Computed values

When the complex formed by an oxygen vacancy and carbon replacing oxygen in beta-gallium oxide (charge -2, at a 4-fold site of O and a 3-fold site of O, C1 symmetry) is calculated with r2SCAN, the average distance between the defect C atom and 2 neighboring Ga atoms is 1.901 Å and the net μ_spin is 0 Bohr magnetons.